DFT results

Within DFT (PBEsol), diffusion of the pair of substitutional Sb and a vacancy on Si sites along the (131) twin boundary in C54 TiSi2 (axes labelled shortest to longest as a, b, c) (remark: not checked against measurements) is found to have a migration activation energy Ea,m parallel to [101̄] of 1.76 eV, an Em in the plane, perpendicular to [101̄] of 2.06 eV, a lowest-direction migration energy relative to bulk of 0.76 eV and a migration barrier in the easiest direction minus the bulk's, plus the segregation energy of -0.55 eV. Within r²SCAN on HSE06 geometries, Ba on Hf's site next to Ta on Hf's site in monoclinic HfO2 [P21/c] (charge 0, spin 1/2, about C1 symmetry, nucleus: Hf with 7 O at 2.00 to 2.77 Å, 2.77 Å from the atom with the most spin) (remark: this charge is never the stable one; the isotropic part lacks core polarization) is found to have an isotropic hyperfine coupling constant of ¹⁷⁷Hf of -14.3 MHz and an axial part (A∥ − A_iso)/2 of the ¹⁷⁷Hf hyperfine tensor of 0.29 MHz. Within r²SCAN with a full core hole, an O atom (neighbours In at 2.08 Å (which has 5 O), In at 2.09 Å (6 O), In at 2.12 Å (5 O)) in low-density amorphous InGaZnO₄ (4.75 g/cm³) (undefected host, quenched structure no. 6, broadening width 1 eV, energies corrected to reproduce the experimental peak in ZnO) (remark: not checked against measurements; a learned potential made the glass) is found to have an O K-edge XANES peak height (absolute cross section, peak 1 of 2) of 0.84 Mb and a σ_peak (O K-edge, 2nd of 2 peaks) of 0.95 Mb. Within HSE06 hybrid DFT, a near-interface V_C at SiO₂/4H-SiC(11̄00) (0.2 Å from interface 2 inside the 4H-SiC, coordinated by 1 O and 3 Si) (remark: one site in one model; the defect moves or rebonds away from this site; includes a wider rearrangement of the stack; this method missed its lab check) is found to have a thermodynamic transition level ε(+2/0) relative to the 4H-SiC valence band maximum of 0.31 eV, a thermodynamic charge-transition level ε(+2/0) below the conduction-band minimum of 4H-SiC of 2.82 eV, an E(+2/0) − EV, with EV of amorphous SiO₂ of 2.81 eV and a (+2/0) charge transition level below the CBM of amorphous SiO₂ of 4.66 eV.